Calculated properties

| Crystal | Functional | Remark | Forward barrier height from the neighbouring reactant-side minimum to the transition state [eV] | Reverse activation barrier from the local minimum immediately after the transition state [eV] |
|---|---|---|---|---|
| surface reaction cyclo[CH₂CH₂CH₂CH₂CHCH](ads) → cyclo[CH₂CH₂CH₂CHCHCH](ads) + H(ads) on Ru(10-11) | non-spin-polarized r2SCAN+rVV10//rev-vdW-DF2 | the same calculation in rev-vdW-DF2 missed its lab check; these minima needn't be the lowest | 0.042 | 0.526 |
| the reaction CHCHCC* → C2H2* + C2* on Mo(111) | non-spin-polarized r2SCAN+rVV10//rev-vdW-DF2 | the same calculation in rev-vdW-DF2 missed its lab check; these minima needn't be the lowest | 0.554 | 0.815 |
| reaction SiH2I2* → SiHI2* + H* on tetragonal MoSi2(112) | non-spin-polarized r2SCAN+rVV10//rev-vdW-DF2 | the same calculation in rev-vdW-DF2 missed its lab check; these minima needn't be the lowest | 0.207 | 1.117 |
| reaction NH* + O* → OH* + N* on NiSi(111) | non-spin-polarized r2SCAN+rVV10//rev-vdW-DF2 in VASP | the same calculation in rev-vdW-DF2 missed its lab check; these minima needn't be the lowest | 0.117 | 0.301 |
| reaction SiH₂Br* → SiHBr* + H* on TiSi(210) | non-spin-polarized r2SCAN+rVV10//rev-vdW-DF2 | the same calculation in rev-vdW-DF2 missed its lab check; these minima needn't be the lowest | 0.242 | 0.133 |
| reaction SiH4* + Cl* → SiH3* + HCl* on MnP-type RhSi(011) | non-spin-polarized r2SCAN+rVV10//rev-vdW-DF2 in VASP | the same calculation in rev-vdW-DF2 missed its lab check; these minima needn't be the lowest | 1.395 | 0.510 |
| formation of Nb(CO)* and CO* from Nb(CO)₂* on NbSi₂(10-12) | non-spin-polarized r2SCAN+rVV10//rev-vdW-DF2 in VASP | the same calculation in rev-vdW-DF2 missed its lab check; these minima needn't be the lowest | 0.608 | 0.035 |
| reaction CH4* → CH3* + H* on tetragonal WSi2(112) | non-spin-polarized r2SCAN+rVV10//rev-vdW-DF2 in VASP | the same calculation in rev-vdW-DF2 missed its lab check; these minima needn't be the lowest | 1.402 | 1.808 |